Relaxed structures from a DFT study of the reaction O-H* + SnMe4 → O-SnMe3* + CH4 (first ligand exchange) on hydroxylated α-Al2O3(0001), with 15.3 bridging OH per nm²

They can include metastable forms, forms that only their symmetry keeps from distorting, and reference structures, such as a clean host or a free molecule. Many lattices were held, and may come from another functional. Learned potentials proposed many of the starting structures, and made any amorphous part.

A slab (49 Al, 4 C, 33 H, 84 O and 1 Sn atoms), relaxed in r2SCAN+rVV10 with the first 35 atoms held:
171
Lattice="12.5758 0 0 -6.2879 10.891 0 0 0 25" pbc="T T F"
Al 0.001 0 6
Al 8.085 1.556 6
Al 3.594 3.112 6
Al -0.897 4.668 6
Al 7.187 6.224 6
Al 2.696 7.78 6
Al -1.796 9.335 6
O 11.002 0.59 6.137
O 1.299 1.069 6.137
O 3.871 1.453 6.137
O 6.511 2.146 6.137
O 9.383 2.625 6.137
O -0.621 3.009 6.137
O 2.019 3.702 6.137
O 4.892 4.181 6.137
O 7.464 4.565 6.137
O -2.472 5.258 6.137
O 0.401 5.737 6.137
O 2.972 6.121 6.137
O 5.612 6.814 6.137
O -4.091 7.293 6.137
O -1.519 7.677 6.137
O 1.121 8.369 6.137
O 3.994 8.848 6.137
O 6.565 9.233 6.137
O -3.37 9.925 6.137
O -0.498 10.404 6.137
O 2.074 10.788 6.137
Al 5.39 1.038 7.002
Al 0.899 2.594 7.002
Al 8.984 4.149 7.002
Al 4.492 5.705 7.002
Al 0.001 7.261 7.002
Al -4.49 8.817 7.002
Al 3.594 10.373 7.002
Al 2.695 0.519 7.279
Al 10.78 2.075 7.279
Al 6.289 3.631 7.278
Al 1.797 5.187 7.278
Al -2.694 6.742 7.278
Al 5.39 8.299 7.279
Al 0.899 9.854 7.278
O 4.276 0.067 8.278
O 6.788 0.559 8.277
O 9.598 0.932 8.278
O -0.216 1.623 8.279
O 2.296 2.115 8.276
O 5.108 2.488 8.277
O 7.869 3.178 8.28
O 10.381 3.671 8.276
O 0.616 4.044 8.277
O 3.378 4.734 8.278
O 5.889 5.226 8.276
O 8.7 5.6 8.278
O -1.114 6.29 8.278
O 1.398 6.783 8.276
O 4.209 7.155 8.277
O 6.971 7.846 8.279
O -3.094 8.338 8.276
O -0.282 8.711 8.277
O 2.479 9.402 8.279
O 4.991 9.895 8.277
O -4.774 10.267 8.277
Al 0.001 -0.001 9.15
Al 3.595 3.11 9.148
Al -0.897 4.666 9.148
Al 7.187 6.222 9.149
Al 2.696 7.778 9.149
Al -1.795 9.334 9.148
Al 8.086 1.555 9.151
Al 5.389 1.038 9.607
Al 0.895 2.594 9.607
Al 8.981 4.15 9.608
Al 4.49 5.706 9.606
Al -0.002 7.263 9.605
Al -4.494 8.818 9.606
Al 3.59 10.374 9.608
O 8.36 0.122 10.461
O 11.186 0.478 10.466
O 1.111 0.964 10.462
O 3.869 1.677 10.459
O 6.696 2.033 10.465
O 9.197 2.521 10.465
O -0.624 3.234 10.458
O 2.205 3.589 10.461
O 4.705 4.075 10.461
O 7.462 4.789 10.461
O -2.287 5.146 10.464
O 0.213 5.633 10.46
O 2.969 6.344 10.456
O 5.799 6.701 10.462
O 8.298 7.188 10.462
O -1.522 7.901 10.457
O 1.305 8.256 10.466
O 3.806 8.742 10.46
O 6.564 9.457 10.459
O -3.186 9.813 10.463
O -0.685 10.298 10.46
Al 2.696 0.517 11.382
Al 10.781 2.075 11.387
Al 6.29 3.629 11.384
Al 1.797 5.185 11.378
Al -2.694 6.742 11.38
Al 5.392 8.297 11.381
Al 0.898 9.852 11.385
Al 12.553 0.02 11.718
Al 8.063 1.575 11.72
Al 3.571 3.13 11.715
Al -0.917 4.688 11.714
Al 7.165 6.243 11.717
Al 2.676 7.798 11.715
Al -1.819 9.356 11.714
O 6.935 0.442 12.603
H 4.825 0.599 12.64
O 9.605 1.102 12.566
O -0.422 1.542 12.625
O 2.45 1.998 12.607
H 0.332 2.158 12.644
O 5.112 2.657 12.563
O 7.66 3.097 12.625
O -2.038 3.558 12.61
H 8.415 3.713 12.647
O 0.628 4.212 12.553
O 3.176 4.657 12.618
O 6.039 5.111 12.605
H 3.937 5.266 12.616
O 8.708 5.768 12.562
O -1.317 6.214 12.619
O 1.557 6.665 12.613
H -0.567 6.837 12.63
O 4.219 7.32 12.551
O 6.764 7.765 12.622
O -2.942 8.221 12.604
H 7.518 8.38 12.644
O -0.279 8.88 12.559
O 2.276 9.321 12.618
O 5.142 9.776 12.604
H 3.029 9.939 12.641
O -4.768 10.435 12.563
O -2.22 10.877 12.621
H 7.304 0.164 13.446
H 2.86 1.705 13.425
H -1.638 3.279 13.439
H 6.433 4.827 13.434
H 1.985 6.352 13.416
H -2.539 7.936 13.428
H 5.538 9.482 13.429
H 9.769 1.365 13.472
H 5.279 2.919 13.469
H 0.784 4.458 13.465
H 8.872 6.031 13.468
H 4.398 7.528 13.469
H -0.131 9.142 13.47
H -4.603 10.703 13.467
H -0.432 5.585 14.816
H 1.378 8.858 14.775
H 3.446 5.747 14.894
H -0.195 8.798 15.641
H 0.484 4.303 15.67
C 0.89 8.712 15.743
C 0 5.279 15.773
C 3.422 6.277 15.85
H 4.008 7.197 15.768
H 1.234 9.482 16.438
H -0.812 5.175 16.498
Sn 1.409 6.754 16.483
H 3.895 5.639 16.6
C 1.367 6.773 18.638
H 1.541 5.77 19.032
H 0.396 7.123 18.994
H 2.14 7.44 19.026

A slab (49 Al, 3 C, 29 H, 84 O and 1 Sn atoms), relaxed in r2SCAN+rVV10 with the first 35 atoms held:
166
Lattice="12.5758 0 0 -6.2879 10.891 0 0 0 25" pbc="T T F"
Al 0.001 0 6
Al 8.085 1.556 6
Al 3.594 3.112 6
Al -0.897 4.668 6
Al 7.187 6.224 6
Al 2.696 7.78 6
Al -1.796 9.335 6
O 11.002 0.59 6.137
O 1.299 1.069 6.137
O 3.871 1.453 6.137
O 6.511 2.146 6.137
O 9.383 2.625 6.137
O -0.621 3.009 6.137
O 2.019 3.702 6.137
O 4.892 4.181 6.137
O 7.464 4.565 6.137
O -2.472 5.258 6.137
O 0.401 5.737 6.137
O 2.972 6.121 6.137
O 5.612 6.814 6.137
O -4.091 7.293 6.137
O -1.519 7.677 6.137
O 1.121 8.369 6.137
O 3.994 8.848 6.137
O 6.565 9.233 6.137
O -3.37 9.925 6.137
O -0.498 10.404 6.137
O 2.074 10.789 6.137
Al 5.391 1.038 7.002
Al 0.899 2.594 7.002
Al 8.984 4.149 7.002
Al 4.492 5.705 7.002
Al 0.001 7.261 7.002
Al -4.491 8.817 7.002
Al 3.594 10.373 7.002
Al 2.696 0.519 7.277
Al 10.78 2.075 7.279
Al 6.288 3.63 7.277
Al 1.798 5.188 7.28
Al -2.693 6.742 7.278
Al 5.388 8.3 7.279
Al 0.9 9.854 7.278
O 4.278 0.064 8.278
O 6.788 0.56 8.275
O 9.598 0.935 8.276
O -0.214 1.623 8.277
O 2.297 2.114 8.274
O 5.106 2.488 8.278
O 7.867 3.181 8.281
O 10.378 3.673 8.274
O 0.617 4.044 8.276
O 3.378 4.734 8.279
O 5.888 5.226 8.278
O 8.697 5.599 8.278
O -1.112 6.288 8.279
O 1.402 6.781 8.279
O 4.206 7.152 8.281
O 6.97 7.847 8.277
O -3.092 8.337 8.274
O -0.279 8.709 8.275
O 2.478 9.404 8.277
O 4.991 9.896 8.274
O -4.772 10.267 8.276
Al 0.001 0.001 9.15
Al 8.087 1.555 9.15
Al 3.591 3.111 9.145
Al -0.895 4.664 9.147
Al 7.183 6.226 9.144
Al -1.789 9.329 9.145
Al 2.696 7.784 9.16
Al 5.391 1.031 9.603
Al 0.896 2.596 9.609
Al 8.978 4.153 9.606
Al 4.485 5.707 9.607
Al 0.009 7.254 9.61
Al -4.492 8.82 9.602
Al 3.591 10.375 9.608
O -0.632 3.231 10.446
O 6.568 9.466 10.449
O 8.362 0.128 10.458
O 11.188 0.485 10.459
O 1.115 0.964 10.463
O 3.868 1.664 10.456
O 6.693 2.035 10.461
O 9.189 2.527 10.464
O 2.208 3.583 10.464
O 4.699 4.074 10.468
O 7.454 4.796 10.468
O -2.29 5.146 10.464
O 0.218 5.628 10.47
O 2.973 6.326 10.482
O 5.795 6.708 10.465
O 8.306 7.187 10.452
O -1.513 7.895 10.457
O 1.313 8.248 10.464
O 3.802 8.742 10.452
O -3.178 9.804 10.46
O -0.676 10.294 10.458
Al 2.696 0.495 11.38
Al 10.776 2.076 11.38
Al 6.28 3.631 11.368
Al 1.803 5.187 11.428
Al -2.688 6.738 11.379
Al 5.39 8.333 11.38
Al 0.919 9.843 11.378
Al -0.016 0.032 11.723
Al 8.056 1.587 11.719
Al 3.557 3.082 11.703
Al -0.916 4.683 11.708
Al 7.177 6.268 11.7
Al 2.693 7.762 11.739
Al -1.803 9.346 11.708
O 5.119 2.66 12.546
O 0.626 4.182 12.525
O 6.942 0.441 12.607
H 4.839 0.58 12.631
O 9.596 1.121 12.565
O -0.422 1.554 12.619
O 2.447 1.96 12.609
H 0.325 2.178 12.625
O 7.637 3.123 12.618
O -2.043 3.563 12.604
H 8.395 3.735 12.646
O 5.986 5.172 12.611
O 8.697 5.769 12.567
O -1.309 6.208 12.62
H -0.563 6.835 12.604
O 4.257 7.452 12.614
O 6.782 7.785 12.598
O -2.928 8.215 12.601
H 7.527 8.41 12.631
O -0.264 8.876 12.563
O 2.29 9.315 12.603
O 5.124 9.815 12.571
H 3.065 9.906 12.625
O -4.764 10.418 12.554
O -2.208 10.862 12.62
O 3.162 4.57 12.659
H 3.994 5.061 12.675
O 1.615 6.644 12.672
H 4.682 6.619 12.843
H 7.348 0.159 13.432
H 2.856 1.668 13.428
H -1.645 3.269 13.429
H 6.371 4.885 13.446
H -2.524 7.93 13.426
H 5.375 9.443 13.42
H 9.774 1.368 13.473
H 5.315 2.829 13.467
H 0.781 4.338 13.457
H 8.848 6.065 13.466
H -0.129 9.185 13.46
H -4.601 10.659 13.466
Sn 1.827 6.57 14.661
H -0.454 5.07 15.011
H 1.466 9.243 14.983
H 4.192 5.299 15.05
H 4.473 7.057 15.154
H 0.949 3.998 15.336
C 3.806 6.244 15.436
H -0.067 8.407 15.403
C 0.545 5.009 15.45
C 1.022 8.389 15.495
H 0.463 5.206 16.523
H 3.735 6.182 16.526
H 1.273 8.434 16.558

A slab (49 Al, 3 C, 29 H, 84 O and 1 Sn atoms), relaxed in r2SCAN+rVV10 with the first 35 atoms held:
166
Lattice="12.5758 0 0 -6.2879 10.891 0 0 0 25" pbc="T T F"
Al 0.001 0 6
Al 8.085 1.556 6
Al 3.594 3.112 6
Al -0.897 4.668 6
Al 7.187 6.224 6
Al 2.696 7.78 6
Al -1.796 9.335 6
O 11.002 0.59 6.137
O 1.299 1.069 6.137
O 3.871 1.453 6.137
O 6.511 2.146 6.137
O 9.383 2.625 6.137
O -0.621 3.009 6.137
O 2.019 3.702 6.137
O 4.892 4.181 6.137
O 7.464 4.565 6.137
O -2.472 5.258 6.137
O 0.401 5.737 6.137
O 2.972 6.121 6.137
O 5.612 6.814 6.137
O -4.091 7.293 6.137
O -1.519 7.677 6.137
O 1.121 8.369 6.137
O 3.994 8.848 6.137
O 6.565 9.233 6.137
O -3.37 9.925 6.137
O -0.498 10.404 6.137
O 2.074 10.789 6.137
Al 5.391 1.038 7.002
Al 0.899 2.594 7.002
Al 8.984 4.149 7.002
Al 4.492 5.705 7.002
Al 0.001 7.261 7.002
Al -4.491 8.817 7.002
Al 3.594 10.373 7.002
Al 2.696 0.52 7.278
Al 10.78 2.075 7.278
Al 6.288 3.631 7.278
Al 1.798 5.187 7.28
Al -2.694 6.742 7.278
Al 5.39 8.298 7.279
Al 0.899 9.854 7.277
O 4.276 0.066 8.277
O 6.788 0.559 8.276
O 9.599 0.932 8.277
O -0.215 1.623 8.276
O 2.297 2.115 8.276
O 5.107 2.488 8.278
O 7.869 3.178 8.279
O 10.379 3.672 8.274
O 0.617 4.044 8.277
O 3.378 4.735 8.28
O 5.889 5.225 8.274
O 8.7 5.6 8.277
O -1.113 6.289 8.279
O 1.398 6.782 8.278
O 4.207 7.154 8.28
O 6.971 7.846 8.277
O -3.093 8.338 8.276
O -0.282 8.71 8.275
O 2.479 9.403 8.277
O 4.991 9.894 8.275
O -4.773 10.267 8.276
Al 0.002 0.001 9.146
Al 8.086 1.555 9.148
Al 3.593 3.112 9.15
Al -0.895 4.665 9.147
Al 7.186 6.221 9.147
Al -1.792 9.333 9.145
Al 2.694 7.781 9.154
Al 5.389 1.038 9.605
Al 0.9 2.599 9.609
Al 8.981 4.15 9.605
Al 4.485 5.705 9.609
Al 0.001 7.258 9.608
Al -4.492 8.817 9.604
Al 3.59 10.371 9.606
O -0.631 3.23 10.446
O 8.362 0.12 10.461
O 11.187 0.476 10.461
O 1.112 0.966 10.462
O 3.871 1.675 10.459
O 6.697 2.032 10.464
O 9.195 2.52 10.461
O 2.212 3.591 10.465
O 4.708 4.077 10.465
O 7.464 4.788 10.461
O -2.289 5.145 10.465
O 0.214 5.631 10.468
O 2.962 6.34 10.47
O 5.803 6.699 10.455
O 8.299 7.188 10.461
O -1.519 7.899 10.458
O 1.305 8.259 10.463
O 3.802 8.741 10.457
O 6.565 9.458 10.454
O -3.185 9.812 10.461
O -0.683 10.299 10.458
Al 2.695 0.516 11.379
Al 10.781 2.072 11.376
Al 6.292 3.628 11.381
Al 1.8 5.193 11.421
Al -2.695 6.74 11.38
Al 5.391 8.299 11.367
Al 0.903 9.849 11.381
Al 12.553 0.018 11.715
Al 8.065 1.574 11.716
Al 3.574 3.125 11.713
Al -0.919 4.685 11.709
Al 7.165 6.245 11.714
Al 2.669 7.779 11.727
Al -1.818 9.355 11.707
O 0.626 4.185 12.516
O 4.242 7.32 12.519
O 6.945 0.437 12.606
H 4.824 0.601 12.638
O 9.606 1.102 12.563
O -0.422 1.542 12.618
O 2.455 1.993 12.613
H 0.335 2.155 12.619
O 5.118 2.651 12.561
O 7.665 3.096 12.624
O -2.037 3.555 12.608
H 8.423 3.708 12.643
O 3.179 4.634 12.64
O 6.05 5.107 12.617
H 3.924 5.26 12.641
O 8.708 5.77 12.564
O -1.31 6.213 12.622
H -0.564 6.84 12.589
O 6.765 7.768 12.618
O -2.937 8.22 12.603
H 7.519 8.383 12.641
O -0.279 8.885 12.562
O 2.28 9.31 12.631
O 5.139 9.778 12.597
H 3.044 9.915 12.646
O -4.768 10.433 12.559
O -2.217 10.874 12.621
O 1.578 6.665 12.656
H 7.351 0.157 13.432
H 2.881 1.686 13.419
H -1.624 3.251 13.422
H 0.812 4.29 13.449
H 6.486 4.803 13.419
H 4.473 7.476 13.433
H -2.529 7.933 13.424
H 5.528 9.478 13.424
H 9.771 1.375 13.466
H 5.279 2.924 13.465
H 8.863 6.05 13.467
H -0.16 9.211 13.456
H -4.604 10.699 13.465
Sn 1.716 6.597 14.641
H 4.364 5.906 14.88
H -0.34 4.834 15.116
H 1.126 9.216 15.104
H 1.201 3.929 15.282
H -0.373 8.252 15.319
C 3.722 6.591 15.435
H 4.156 7.595 15.436
C 0.692 4.879 15.469
C 0.703 8.294 15.506
H 3.659 6.256 16.474
H 0.677 5.038 16.551
H 0.863 8.278 16.587

A slab (49 Al, 3 C, 29 H, 84 O and 1 Sn atoms), relaxed in r2SCAN+rVV10 with the first 35 atoms held:
166
Lattice="12.5758 0 0 -6.2879 10.891 0 0 0 25" pbc="T T F"
Al 0.001 0 6
Al 8.085 1.556 6
Al 3.594 3.112 6
Al -0.897 4.668 6
Al 7.187 6.224 6
Al 2.696 7.78 6
Al -1.796 9.335 6
O 11.002 0.59 6.137
O 1.299 1.069 6.137
O 3.871 1.453 6.137
O 6.511 2.146 6.137
O 9.383 2.625 6.137
O -0.621 3.009 6.137
O 2.019 3.702 6.137
O 4.892 4.181 6.137
O 7.464 4.565 6.137
O -2.472 5.258 6.137
O 0.401 5.737 6.137
O 2.972 6.121 6.137
O 5.612 6.814 6.137
O -4.091 7.293 6.137
O -1.519 7.677 6.137
O 1.121 8.369 6.137
O 3.994 8.848 6.137
O 6.565 9.233 6.137
O -3.37 9.925 6.137
O -0.498 10.404 6.137
O 2.074 10.789 6.137
Al 5.391 1.038 7.002
Al 0.899 2.594 7.002
Al 8.984 4.149 7.002
Al 4.492 5.705 7.002
Al 0.001 7.261 7.002
Al -4.491 8.817 7.002
Al 3.594 10.373 7.002
Al 2.696 0.519 7.278
Al 10.78 2.075 7.279
Al 6.288 3.63 7.278
Al 1.797 5.188 7.28
Al -2.693 6.742 7.278
Al 5.389 8.3 7.279
Al 0.9 9.854 7.278
O 4.278 0.065 8.277
O 6.788 0.561 8.275
O 9.598 0.935 8.277
O -0.214 1.623 8.277
O 2.297 2.114 8.276
O 5.106 2.488 8.279
O 7.867 3.18 8.282
O 10.378 3.672 8.276
O 0.618 4.044 8.277
O 3.378 4.734 8.279
O 5.888 5.225 8.277
O 8.697 5.599 8.278
O -1.112 6.287 8.279
O 1.401 6.781 8.279
O 4.206 7.153 8.281
O 6.97 7.847 8.276
O -3.092 8.337 8.273
O -0.28 8.709 8.274
O 2.478 9.404 8.276
O 4.991 9.896 8.274
O -4.772 10.268 8.275
Al 0.001 0.001 9.15
Al 3.591 3.111 9.147
Al -0.895 4.664 9.149
Al 7.183 6.225 9.142
Al -1.789 9.329 9.143
Al 8.087 1.554 9.151
Al 2.695 7.785 9.159
Al 5.39 1.032 9.603
Al 0.897 2.597 9.61
Al 8.979 4.152 9.606
Al 4.484 5.707 9.606
Al 0.008 7.254 9.61
Al -4.491 8.82 9.6
Al 3.591 10.376 9.608
O -0.631 3.232 10.449
O 8.306 7.186 10.45
O 6.568 9.466 10.447
O 8.361 0.125 10.461
O 11.188 0.485 10.459
O 1.115 0.965 10.463
O 3.868 1.665 10.456
O 6.694 2.033 10.462
O 9.189 2.525 10.465
O 2.208 3.585 10.468
O 4.7 4.075 10.469
O 7.455 4.795 10.468
O -2.29 5.146 10.465
O 0.218 5.628 10.472
O 2.969 6.326 10.478
O 5.797 6.706 10.461
O -1.516 7.895 10.454
O 1.314 8.25 10.462
O 3.8 8.744 10.453
O -3.179 9.806 10.457
O -0.677 10.295 10.456
Al 2.696 0.497 11.38
Al 10.777 2.076 11.38
Al 6.281 3.63 11.367
Al 1.804 5.188 11.432
Al -2.689 6.738 11.379
Al 5.392 8.332 11.374
Al 0.917 9.842 11.378
Al -0.017 0.031 11.724
Al 8.057 1.584 11.723
Al 3.558 3.085 11.707
Al -0.916 4.685 11.712
Al 7.178 6.267 11.697
Al 2.694 7.76 11.737
Al -1.807 9.347 11.703
O 5.12 2.658 12.546
O 0.625 4.187 12.533
O -0.267 8.877 12.549
O 6.948 0.436 12.612
H 4.837 0.581 12.633
O 9.599 1.117 12.563
O -0.423 1.554 12.62
O 2.446 1.963 12.61
H 0.326 2.175 12.629
O 7.638 3.123 12.618
O -2.045 3.563 12.602
H 8.398 3.732 12.645
O 5.989 5.17 12.615
O 8.697 5.77 12.567
O -1.31 6.211 12.624
H -0.566 6.841 12.597
O 4.263 7.444 12.588
O 6.784 7.785 12.595
O -2.931 8.217 12.597
H 7.531 8.408 12.624
O 2.282 9.301 12.625
O 5.127 9.811 12.575
H 3.057 9.891 12.649
O -4.763 10.418 12.55
O -2.21 10.863 12.619
O 3.169 4.576 12.665
H 4.002 5.065 12.675
O 1.609 6.646 12.666
H 4.69 6.62 12.841
H 7.367 0.141 13.426
H 2.848 1.67 13.432
H -1.654 3.267 13.429
H 6.389 4.871 13.439
H -2.533 7.935 13.426
H 5.399 9.43 13.414
H 9.793 1.334 13.475
H 5.313 2.834 13.467
H 0.799 4.328 13.463
H 8.84 6.073 13.465
H -0.142 9.176 13.45
H -4.594 10.64 13.466
Sn 1.768 6.636 14.657
H 4.44 6.272 15.118
H -0.602 7.941 15.115
H 1.706 3.91 15.156
H 4.058 8.003 15.152
H 0.044 4.557 15.33
H 0.746 9.115 15.254
C 1.105 4.753 15.504
C 3.719 7.015 15.46
C 0.414 8.099 15.481
H 1.251 4.848 16.584
H 3.643 6.966 16.551
H 0.409 7.98 16.568

A slab (49 Al, 3 C, 29 H, 84 O and 1 Sn atoms), relaxed in r2SCAN+rVV10 with the first 35 atoms held:
166
Lattice="12.5758 0 0 -6.2879 10.891 0 0 0 25" pbc="T T F"
Al 0.001 0 6
Al 8.085 1.556 6
Al 3.594 3.112 6
Al -0.897 4.668 6
Al 7.187 6.224 6
Al 2.696 7.78 6
Al -1.796 9.335 6
O 11.002 0.59 6.137
O 1.299 1.069 6.137
O 3.871 1.453 6.137
O 6.511 2.146 6.137
O 9.383 2.625 6.137
O -0.621 3.009 6.137
O 2.019 3.702 6.137
O 4.892 4.181 6.137
O 7.464 4.565 6.137
O -2.472 5.258 6.137
O 0.401 5.737 6.137
O 2.972 6.121 6.137
O 5.612 6.814 6.137
O -4.091 7.293 6.137
O -1.519 7.677 6.137
O 1.121 8.369 6.137
O 3.994 8.848 6.137
O 6.565 9.233 6.137
O -3.37 9.925 6.137
O -0.498 10.404 6.137
O 2.074 10.788 6.137
Al 5.39 1.038 7.002
Al 0.899 2.594 7.002
Al 8.984 4.149 7.002
Al 4.492 5.705 7.002
Al 0.001 7.261 7.002
Al -4.49 8.817 7.002
Al 3.594 10.373 7.002
Al 2.695 0.518 7.278
Al 10.78 2.075 7.279
Al 6.29 3.631 7.278
Al 1.796 5.19 7.28
Al -2.693 6.742 7.278
Al 5.389 8.298 7.279
Al 0.899 9.854 7.279
O 4.273 0.069 8.282
O 6.786 0.56 8.277
O 9.599 0.931 8.277
O -0.215 1.623 8.28
O 2.295 2.115 8.281
O 5.105 2.487 8.279
O 7.871 3.176 8.279
O 10.385 3.668 8.277
O 0.615 4.042 8.279
O 3.377 4.734 8.278
O 5.891 5.224 8.272
O 8.703 5.597 8.275
O -1.114 6.291 8.278
O 1.398 6.785 8.276
O 4.21 7.155 8.277
O 6.973 7.844 8.277
O -3.094 8.34 8.275
O -0.283 8.714 8.275
O 2.479 9.402 8.279
O 4.991 9.893 8.275
O -4.775 10.268 8.278
Al 3.593 3.116 9.144
Al 7.19 6.218 9.146
Al -1.794 9.334 9.15
Al 6.286 10.89 9.146
Al 8.087 1.552 9.15
Al -0.896 4.67 9.152
Al 2.696 7.781 9.162
Al 5.386 1.04 9.607
Al 0.898 2.598 9.606
Al 8.988 4.145 9.607
Al 4.49 5.709 9.602
Al 0 7.265 9.609
Al -4.494 8.812 9.604
Al 3.587 10.367 9.608
O 2.971 6.35 10.45
O 8.358 0.123 10.46
O 11.184 0.471 10.464
O 1.102 0.963 10.469
O 3.857 1.684 10.468
O 6.695 2.033 10.464
O 9.201 2.517 10.466
O -0.613 3.22 10.474
O 2.198 3.601 10.478
O 4.713 4.073 10.451
O 7.469 4.784 10.458
O -2.28 5.133 10.46
O 0.214 5.629 10.456
O 5.807 6.692 10.452
O 8.305 7.183 10.459
O -1.521 7.908 10.456
O 1.303 8.262 10.464
O 3.802 8.741 10.461
O 6.558 9.447 10.455
O -3.191 9.815 10.461
O -0.691 10.305 10.465
Al 2.682 0.518 11.37
Al 10.785 2.066 11.389
Al 6.297 3.627 11.38
Al 1.804 5.239 11.399
Al -2.682 6.735 11.375
Al 5.384 8.275 11.376
Al 0.899 9.852 11.384
Al 8.066 1.573 11.718
Al 3.588 3.147 11.697
Al -0.893 4.674 11.719
Al 7.176 6.237 11.712
Al -1.826 9.367 11.719
Al 6.244 10.863 11.711
Al 2.66 7.785 11.752
O 4.236 7.302 12.524
O -4.769 10.448 12.548
O 4.039 0.013 12.616
O 6.939 0.446 12.605
H 4.794 0.628 12.644
O 9.608 1.101 12.566
O 2.382 2.068 12.608
O 5.106 2.647 12.562
O 7.664 3.095 12.623
O -2.008 3.544 12.615
H 8.413 3.717 12.646
O 0.65 4.332 12.649
O 3.215 4.67 12.598
O 6.05 5.103 12.601
H 3.963 5.296 12.594
O 8.718 5.762 12.56
O -1.308 6.212 12.582
O 1.573 6.656 12.628
H -0.557 6.833 12.598
O 6.771 7.755 12.615
O -2.937 8.222 12.609
H 7.531 8.362 12.633
O -0.286 8.897 12.566
O 2.269 9.326 12.627
O 5.126 9.745 12.6
H 3.03 9.934 12.641
O -0.44 1.478 12.651
H 0.41 1.935 12.676
H 1.066 3.474 12.804
H 7.338 0.159 13.432
H 6.446 4.82 13.43
H 4.405 7.481 13.449
H -2.526 7.932 13.429
H 5.49 9.457 13.442
H 9.77 1.36 13.474
H 2.739 1.786 13.458
H 5.275 2.915 13.466
H -1.613 3.282 13.451
H 8.879 6.036 13.464
H -0.12 9.168 13.47
H -4.567 10.587 13.473
Sn 1.65 6.068 14.556
H 2.945 3.721 15.042
H 3.185 8.319 14.975
H -1.025 6.076 15.118
H -0.457 7.754 15.136
H 1.189 3.434 15.177
H 4.186 6.872 15.333
C 2.002 4.12 15.418
C -0.212 6.732 15.43
C 3.194 7.325 15.429
H 2.06 4.238 16.503
H -0.106 6.699 16.518
H 2.982 7.428 16.497
